Relaxed structures from a DFT study of S on As's site at the As core of the Frank partial of vacancy type in GaAs (F-43m)

They can include metastable forms and reference structures, such as a clean host or a free molecule. Learned potentials proposed many of the starting structures, and made any amorphous part.

The defect in the dipole's cell (As307Ga308S, charge +1), relaxed in r2SCAN:
616
Lattice="21.3215 -21.2769 -1.8854 20.0624 21.2769 1.9412 0 0 16.0337" pbc="T T T"
As 23.983 -11.874 0.048
Ga 26.302 -11.04 0.025
As 26.299 -8.583 0.032
Ga 28.542 -7.609 0.009
As 33.068 -7.414 0.04
Ga 7.858 -6.667 0.044
As 28.515 -5.201 0.023
Ga 24.011 -4.544 0.041
As 7.897 -4.2 0.034
Ga 30.555 -3.871 0.036
Ga 10.263 -3.676 -0.038
Ga 3.352 -2.967 0.031
As 24.098 -2.11 0.038
Ga 29.538 -1.692 0.035
Ga 26.361 -1.224 0.021
As 3.497 -0.48 0.044
As 19.118 -18.337 0.091
Ga 21.507 -17.576 0.093
As 21.603 -15.114 0.072
Ga 23.963 -14.338 0.058
Ga 16.955 -14.101 0.077
As 17.008 -11.635 0.07
Ga 19.354 -10.948 0.065
Ga 12.433 -10.415 0.077
As 19.383 -8.498 0.061
As 12.447 -7.96 0.088
Ga 21.705 -7.754 0.052
Ga 14.814 -7.399 0.059
Ga 35.279 -6.236 0.057
As 21.709 -5.308 0.051
As 14.845 -4.963 0.058
Ga 17.192 -4.335 0.064
As 35.283 -3.716 0.053
Ga 37.643 -2.84 0.057
As 17.243 -1.913 0.084
Ga 19.559 -1.172 0.065
Ga 12.618 -0.715 0.077
As 37.715 -0.345 0.05
As 12.648 1.635 0.898
Ga 9.532 7.642 1.792
As 7.446 6.176 1.901
As 14.08 7.676 1.918
As 9.535 10.085 1.873
Ga 11.69 11.385 1.929
Ga 27.515 -14.295 2.012
As 27.491 -11.791 2.036
Ga 29.689 -10.607 2.025
As 29.766 -8.146 2.035
Ga 25.157 -7.768 2.041
Ga 31.893 -6.756 2.049
As 25.153 -5.317 2.042
Ga 27.411 -4.385 2.028
As 31.887 -4.251 2.045
As 4.491 -3.856 2.035
Ga 6.876 -3.213 2.049
As 27.723 -1.953 2.031
Ga 22.992 -1.249 2.047
As 34.068 -0.296 2.042
Ga 4.807 0.305 2.025
Ga 31.873 0.996 2.03
As 22.98 1.178 2.044
Ga 25.29 1.952 2.032
As 4.994 2.812 2.008
As 32.159 3.477 2.022
Ga 7.413 3.572 2.023
Ga 34.545 4.032 2.024
As 25.293 4.358 2.022
As 18.502 4.534 2.027
Ga 27.642 4.922 2.02
Ga 20.803 5.305 2.017
As 34.659 6.518 2.013
As 27.724 7.354 2.005
As 20.839 7.742 1.993
Ga 30.104 7.855 2.008
Ga 23.156 8.474 1.997
Ga 16.332 8.599 1.964
As 30.126 10.311 1.999
As 23.184 10.916 1.983
As 16.311 11.041 1.952
Ga 25.524 11.59 1.989
Ga 18.619 11.872 1.967
As 25.556 14.035 1.978
As 18.639 14.328 1.956
Ga 20.978 15.103 1.967
As 21.044 17.564 1.96
As 22.697 -18.404 2.101
Ga 17.947 -17.487 2.094
As 25.161 -15.146 2.056
As 18.076 -15.008 2.081
Ga 20.439 -14.276 2.077
As 20.49 -11.812 2.068
As 13.552 -11.341 2.071
Ga 22.826 -11.045 2.056
Ga 15.904 -10.719 2.075
As 22.847 -8.587 2.053
As 15.925 -8.267 2.074
As 8.957 -7.582 2.056
Ga 18.273 -7.624 2.067
Ga 11.307 -6.984 2.064
As 18.294 -5.186 2.07
As 11.317 -4.497 2.068
Ga 20.609 -4.455 2.059
Ga 13.722 -4.127 2.061
Ga 34.058 -2.918 2.05
As 20.683 -2.017 2.06
As 13.695 -1.718 2.069
Ga 16.08 -1.078 2.066
As 7.143 -0.713 2.052
Ga 38.955 0.461 2.053
As 16.237 1.319 2.079
Ga 18.514 2.106 2.052
Ga 13.935 5.278 2.116
As 11.514 4.764 2.458
As 12.701 1.548 3.39
As 10.85 6.9 3.661
Ga 12.906 8.296 3.912
As 12.895 10.729 3.927
As 15.151 14.263 3.945
As 17.505 17.606 3.95
As 19.972 20.88 3.95
Ga 26.288 -11.046 4.046
As 26.29 -8.585 4.047
As 12.45 -7.945 4.045
Ga 28.517 -7.578 4.033
As 33.078 -7.452 4.044
As 28.5 -5.18 4.04
Ga 30.551 -3.867 4.046
Ga 3.35 -2.966 4.031
Ga 29.534 -1.69 4.02
Ga 26.362 -1.23 4.046
As 3.499 -0.48 4.004
Ga 1.164 0.399 3.997
As 30.532 0.503 4.039
Ga 35.363 0.522 4.038
As 26.392 1.151 4.046
Ga 21.848 2.021 4.045
Ga 15.036 2.145 4.008
As 35.625 3.052 4.032
Ga 3.768 3.653 3.993
As 28.732 4.116 4.044
As 21.896 4.454 4.03
Ga 31.123 4.476 4.039
Ga 24.208 5.19 4.039
Ga 17.416 5.361 4.039
As 31.215 6.933 4.018
Ga 33.581 7.476 4.021
As 24.268 7.618 4.001
As 17.433 7.792 3.986
Ga 26.61 8.267 3.988
Ga 19.733 8.59 3.998
As 26.641 10.7 3.987
As 19.748 11.036 3.977
Ga 29.017 11.236 4.001
Ga 15.137 11.788 3.955
Ga 22.075 11.791 3.985
As 22.115 14.246 3.974
Ga 24.467 14.95 3.985
Ga 17.47 15.137 3.958
Ga 19.873 18.403 3.959
As 19.119 -18.339 4.102
Ga 21.508 -17.58 4.106
As 21.605 -15.117 4.082
Ga 23.966 -14.343 4.069
Ga 16.957 -14.107 4.084
As 23.975 -11.878 4.063
As 17.01 -11.641 4.076
Ga 19.357 -10.951 4.074
Ga 12.44 -10.401 4.06
As 19.385 -8.499 4.07
Ga 21.709 -7.757 4.061
Ga 14.812 -7.37 4.081
Ga 7.859 -6.658 4.064
Ga 35.279 -6.25 4.059
As 21.713 -5.311 4.061
As 14.833 -4.927 4.09
Ga 24.015 -4.548 4.051
Ga 17.185 -4.322 4.071
As 7.898 -4.186 4.072
As 35.283 -3.725 4.05
Ga 37.641 -2.842 4.064
As 24.098 -2.113 4.054
As 17.233 -1.899 4.06
Ga 19.551 -1.162 4.05
Ga 12.679 -0.779 4.11
As 37.713 -0.346 4.055
Ga 8.242 0.096 4.149
As 19.542 1.27 4.085
As 8.552 2.604 4.06
As 15.144 4.536 4.067
Ga 10.261 -3.658 4.173
Ga 10.995 3.192 4.24
As 10.34 -1.232 4.81
Ga 28.608 1.827 4.8
Ga 9.556 7.338 5.8
As 9.608 9.886 5.834
As 7.36 6.143 5.906
As 13.996 7.538 5.944
Ga 11.692 11.329 5.929
As 27.501 -11.807 6.041
Ga 29.724 -10.663 5.965
As 29.781 -8.185 6.006
Ga 31.894 -6.767 6.039
As 31.89 -4.256 6.047
As 4.466 -3.856 6.043
As 27.739 -1.952 6.049
As 34.128 -0.328 6.05
Ga 4.664 0.333 6.032
Ga 31.932 0.875 6.04
As 22.931 1.17 6.047
Ga 25.213 1.914 6.038
As 4.955 2.817 6.003
As 32.157 3.413 6.03
Ga 7.369 3.597 6.028
Ga 34.532 4.023 6.035
As 25.328 4.342 6.028
Ga 27.663 5.058 6.025
Ga 20.797 5.295 6.039
As 34.66 6.51 6.027
As 27.709 7.454 6.013
As 20.853 7.736 5.998
Ga 30.108 7.876 6.016
Ga 16.253 8.529 5.984
Ga 23.167 8.478 6.003
As 30.135 10.328 6.008
As 23.188 10.919 5.991
As 16.285 10.99 5.964
Ga 25.533 11.575 5.998
Ga 18.595 11.85 5.977
As 25.561 14.028 5.992
As 18.628 14.311 5.965
Ga 20.97 15.096 5.974
As 21.041 17.558 5.964
As 22.701 -18.405 6.117
Ga 17.948 -17.485 6.104
As 25.152 -15.151 6.08
As 18.08 -15.007 6.092
Ga 20.445 -14.276 6.09
Ga 27.504 -14.313 6.057
As 20.491 -11.812 6.079
As 13.542 -11.32 6.077
Ga 22.827 -11.046 6.072
Ga 15.903 -10.729 6.078
As 22.848 -8.587 6.066
As 15.926 -8.282 6.073
Ga 25.158 -7.769 6.056
As 8.975 -7.587 6.063
Ga 18.269 -7.624 6.073
Ga 11.358 -7.101 6.075
As 25.154 -5.317 6.056
As 18.286 -5.186 6.074
As 11.407 -4.67 6.08
Ga 20.601 -4.457 6.063
Ga 27.411 -4.381 6.051
Ga 13.734 -3.998 6.092
Ga 6.832 -3.179 6.066
Ga 34.073 -2.938 6.055
As 20.649 -2.02 6.064
As 13.839 -1.542 6.126
Ga 22.963 -1.257 6.053
Ga 16.191 -1.022 6.079
As 6.92 -0.645 6.085
Ga 38.963 0.458 6.06
As 16.029 1.382 6.123
Ga 18.37 2.12 6.073
As 18.492 4.545 6.063
Ga 13.893 5.091 6.074
As 12.109 3.438 6.37
As 10.376 -1.193 7.339
Ga 28.607 1.828 7.273
As 10.72 6.857 7.844
Ga 12.834 8.218 7.941
As 12.879 10.678 7.937
Ga 28.55 -7.622 8.034
As 33.071 -7.438 8.049
As 28.519 -5.211 8.043
As 7.913 -4.182 8.047
Ga 10.274 -3.627 7.982
Ga 3.353 -2.96 8.048
Ga 26.356 -1.223 8.038
Ga 8.33 0.198 7.963
Ga 1.163 0.4 8.037
As 30.53 0.502 8.038
As 26.39 1.156 8.032
As 19.55 1.267 8.047
As 8.589 2.812 8.045
As 35.627 3.049 8.039
Ga 3.776 3.65 8.011
As 28.732 4.122 8.012
As 21.902 4.454 8.044
Ga 31.123 4.478 8.018
Ga 24.212 5.19 8.017
As 31.215 6.935 8.018
Ga 33.577 7.491 8.024
As 24.265 7.619 8.014
As 17.447 7.788 7.983
Ga 26.608 8.266 8.034
Ga 19.742 8.588 7.992
As 26.64 10.699 8.013
As 19.75 11.035 7.982
Ga 29.013 11.235 8.011
Ga 15.115 11.771 7.959
Ga 22.075 11.791 7.991
As 22.111 14.246 7.981
As 15.144 14.255 7.953
Ga 24.461 14.951 7.988
Ga 17.466 15.135 7.965
As 17.506 17.606 7.957
Ga 19.879 18.406 7.966
As 19.997 20.883 7.958
As 19.12 -18.337 8.111
Ga 21.51 -17.576 8.117
As 21.612 -15.114 8.098
Ga 23.977 -14.34 8.095
Ga 16.957 -14.101 8.093
As 23.988 -11.877 8.074
As 17.009 -11.634 8.086
Ga 26.309 -11.05 8.058
Ga 19.355 -10.948 8.082
Ga 12.433 -10.411 8.093
As 26.303 -8.59 8.056
As 19.382 -8.496 8.077
As 12.448 -7.955 8.103
Ga 21.705 -7.754 8.069
Ga 14.813 -7.387 8.07
Ga 7.865 -6.653 8.059
Ga 35.276 -6.246 8.068
As 21.706 -5.307 8.067
As 14.841 -4.95 8.067
Ga 24.008 -4.544 8.057
Ga 17.186 -4.319 8.079
Ga 30.555 -3.872 8.051
As 35.282 -3.723 8.067
Ga 37.642 -2.842 8.073
As 24.093 -2.109 8.054
As 17.23 -1.897 8.101
Ga 29.537 -1.694 8.051
Ga 19.548 -1.165 8.082
Ga 12.686 -0.585 8.111
As 3.498 -0.474 8.061
As 37.714 -0.347 8.067
Ga 35.364 0.52 8.062
Ga 21.852 2.02 8.052
As 15.103 4.532 8.117
Ga 17.38 5.359 8.078
Ga 14.932 2.131 8.233
Ga 10.724 4.345 8.162
As 12.578 1.746 8.914
Ga 9.48 7.57 9.803
As 14.099 7.666 9.941
As 9.546 10.03 9.896
Ga 11.69 11.353 9.927
Ga 27.411 -4.384 10.041
As 4.502 -3.843 10.049
Ga 6.889 -3.184 10.048
As 27.722 -1.953 10.044
As 7.17 -0.67 10.035
Ga 4.814 0.311 10.039
Ga 31.873 0.996 10.046
Ga 25.288 1.953 10.048
As 4.98 2.812 10.03
As 32.16 3.477 10.037
Ga 7.384 3.594 10.038
Ga 34.546 4.032 10.04
As 25.292 4.359 10.039
Ga 27.641 4.923 10.036
Ga 20.803 5.308 10.049
As 7.381 6.173 9.962
As 34.661 6.518 10.029
As 27.724 7.355 10.022
As 20.838 7.745 10.012
Ga 30.105 7.855 10.024
Ga 23.156 8.478 10.015
Ga 16.34 8.598 9.979
As 30.128 10.312 10.016
As 23.187 10.921 9.999
As 16.311 11.038 9.967
Ga 25.528 11.597 10.006
Ga 18.617 11.873 9.981
As 25.563 14.045 9.995
As 18.639 14.328 9.972
Ga 20.979 15.106 9.983
As 21.045 17.566 9.976
As 22.704 -18.403 10.126
Ga 17.947 -17.486 10.112
As 25.177 -15.149 10.106
As 18.076 -15.008 10.098
Ga 20.439 -14.276 10.097
Ga 27.539 -14.3 10.093
As 20.489 -11.812 10.085
As 27.506 -11.797 10.072
As 13.552 -11.341 10.085
Ga 22.826 -11.044 10.076
Ga 15.903 -10.716 10.088
Ga 29.721 -10.639 10.054
As 22.846 -8.586 10.07
As 15.924 -8.264 10.086
As 29.777 -8.17 10.056
Ga 25.156 -7.768 10.057
As 8.959 -7.581 10.069
Ga 18.27 -7.62 10.081
Ga 11.308 -6.978 10.077
Ga 31.895 -6.764 10.055
As 25.153 -5.316 10.057
As 18.29 -5.181 10.083
As 11.322 -4.492 10.079
Ga 20.605 -4.451 10.074
As 31.89 -4.256 10.055
Ga 13.727 -4.118 10.077
Ga 34.058 -2.92 10.063
As 20.677 -2.013 10.075
As 13.696 -1.72 10.083
Ga 22.986 -1.247 10.063
Ga 16.071 -1.066 10.098
As 34.068 -0.297 10.057
Ga 38.956 0.461 10.069
As 22.977 1.18 10.058
As 16.243 1.33 10.105
Ga 18.512 2.106 10.075
As 18.506 4.535 10.074
Ga 13.973 5.271 10.136
As 11.567 4.734 10.551
As 12.753 1.484 11.443
As 10.874 6.907 11.68
Ga 12.916 8.316 11.921
As 12.898 10.744 11.939
Ga 28.519 -7.576 12.041
Ga 3.353 -2.965 12.045
Ga 29.536 -1.691 12.033
As 3.501 -0.48 12.016
Ga 1.167 0.401 12.014
Ga 15.041 2.139 12.041
As 8.58 2.573 12.049
As 35.625 3.052 12.049
Ga 3.781 3.649 12.026
As 31.215 6.933 12.034
Ga 33.581 7.476 12.035
As 24.268 7.619 12.019
As 17.424 7.793 12.012
Ga 26.61 8.269 12.004
Ga 19.728 8.589 12.017
As 26.642 10.702 12.003
As 19.748 11.038 11.993
Ga 29.017 11.236 12.016
Ga 15.138 11.796 11.967
Ga 22.076 11.794 12
As 15.152 14.269 11.959
As 22.12 14.251 11.99
Ga 24.473 14.96 12
Ga 17.472 15.141 11.973
As 17.506 17.608 11.966
Ga 19.874 18.405 11.975
As 19.973 20.882 11.967
As 19.12 -18.338 12.12
Ga 21.51 -17.581 12.126
As 21.603 -15.117 12.104
Ga 23.962 -14.342 12.095
Ga 16.953 -14.105 12.099
As 23.976 -11.877 12.082
As 17.007 -11.639 12.09
Ga 26.289 -11.042 12.064
Ga 19.354 -10.949 12.089
Ga 12.439 -10.403 12.074
As 26.29 -8.581 12.064
As 19.383 -8.498 12.084
As 12.45 -7.949 12.057
Ga 21.706 -7.754 12.075
Ga 14.813 -7.377 12.097
As 33.077 -7.436 12.056
Ga 7.856 -6.662 12.073
Ga 35.28 -6.241 12.072
As 21.711 -5.308 12.075
As 28.501 -5.179 12.052
As 14.835 -4.937 12.103
Ga 24.013 -4.545 12.064
Ga 17.185 -4.325 12.09
As 7.895 -4.192 12.072
Ga 30.553 -3.869 12.056
As 35.283 -3.719 12.066
Ga 37.643 -2.839 12.08
As 24.098 -2.111 12.067
As 17.234 -1.903 12.081
Ga 19.551 -1.164 12.072
Ga 26.363 -1.229 12.06
Ga 12.685 -0.815 12.145
As 37.714 -0.344 12.071
As 30.533 0.503 12.055
Ga 35.363 0.523 12.054
As 26.392 1.151 12.06
As 19.55 1.267 12.103
Ga 21.853 2.02 12.065
As 28.734 4.116 12.059
As 15.1 4.533 12.137
As 21.901 4.454 12.054
Ga 31.124 4.476 12.054
Ga 24.212 5.19 12.059
Ga 17.383 5.359 12.077
Ga 10.26 -3.673 12.184
Ga 8.235 0.084 12.16
Ga 11.056 3.048 12.29
As 10.334 -1.255 12.825
Ga 28.608 1.827 12.816
Ga 9.711 7.255 13.889
As 9.645 9.855 13.869
Ga 11.681 11.35 13.934
Ga 29.73 -10.647 13.955
As 29.777 -8.172 14.02
Ga 4.66 0.325 14.048
As 4.997 2.806 14.027
As 32.156 3.413 14.047
Ga 7.447 3.553 14.037
As 25.335 4.34 14.045
Ga 27.667 5.058 14.041
As 7.458 6.112 13.977
As 34.657 6.51 14.043
As 27.71 7.454 14.029
As 13.997 7.594 13.974
As 20.85 7.735 14.016
Ga 30.108 7.875 14.032
Ga 23.165 8.477 14.021
Ga 16.256 8.562 14.006
As 30.134 10.327 14.024
As 23.185 10.917 14.007
As 16.292 11.017 13.98
Ga 25.531 11.573 14.013
Ga 18.603 11.86 13.992
As 25.558 14.025 14.007
As 18.632 14.32 13.981
Ga 20.974 15.099 13.989
As 21.044 17.561 13.98
As 22.712 -18.405 14.132
Ga 17.944 -17.485 14.119
As 25.169 -15.152 14.093
As 18.072 -15.006 14.107
Ga 20.434 -14.274 14.103
Ga 27.528 -14.312 14.065
As 20.486 -11.81 14.094
As 27.511 -11.804 14.052
As 13.541 -11.32 14.094
Ga 22.821 -11.041 14.084
Ga 15.901 -10.732 14.095
As 22.845 -8.583 14.08
As 15.925 -8.286 14.091
Ga 25.154 -7.762 14.068
As 8.97 -7.591 14.077
Ga 18.27 -7.629 14.09
Ga 11.357 -7.118 14.089
Ga 31.892 -6.759 14.054
As 25.153 -5.311 14.07
As 18.289 -5.192 14.09
As 11.406 -4.692 14.091
Ga 20.604 -4.46 14.08
Ga 27.411 -4.376 14.062
As 31.889 -4.249 14.063
Ga 13.738 -4.033 14.112
As 4.455 -3.872 14.058
Ga 6.82 -3.215 14.07
Ga 34.073 -2.935 14.072
As 20.655 -2.025 14.081
As 27.742 -1.948 14.061
As 13.843 -1.582 14.149
Ga 22.969 -1.26 14.07
Ga 16.195 -1.041 14.106
As 6.896 -0.696 14.075
As 34.129 -0.327 14.066
Ga 38.965 0.459 14.077
Ga 31.933 0.875 14.056
As 22.936 1.167 14.065
As 16.05 1.365 14.135
Ga 25.217 1.912 14.055
Ga 18.388 2.116 14.094
Ga 34.531 4.023 14.052
As 18.486 4.541 14.084
Ga 13.796 5.155 14.105
Ga 20.794 5.295 14.058
As 11.435 4.475 14.197
As 10.322 -1.249 15.349
Ga 28.609 1.829 15.289
Ga 8.241 0.084 15.993
Ga 3.794 3.647 16.02
As 28.733 4.122 16.029
Ga 31.124 4.478 16.035
Ga 24.217 5.188 16.032
As 31.214 6.935 16.035
S 10.86 7.156 15.96
Ga 33.576 7.491 16.041
As 24.265 7.617 16.03
As 17.437 7.789 16
Ga 12.882 8.377 15.959
Ga 19.737 8.584 16.011
As 26.637 10.695 16.029
As 12.895 10.791 15.957
As 19.746 11.031 15.998
Ga 29.01 11.231 16.027
Ga 15.145 11.817 15.978
Ga 22.071 11.785 16.008
As 22.105 14.238 15.998
As 15.154 14.287 15.971
Ga 24.453 14.938 16.004
Ga 17.476 15.15 15.982
As 17.511 17.616 15.974
Ga 19.884 18.41 15.983
As 20 20.886 15.974
Ga 1.164 0.4 16.054
As 30.531 0.504 16.055
Ga 35.363 0.521 16.079
As 26.393 1.156 16.05
As 19.559 1.259 16.067
Ga 21.86 2.017 16.071
As 8.558 2.599 16.085
As 35.624 3.05 16.056
As 21.909 4.45 16.055
As 15.036 4.55 16.11
Ga 17.345 5.358 16.076
Ga 26.608 8.264 16.05
Ga 14.998 2.162 16.222
Ga 10.941 3.403 16.294
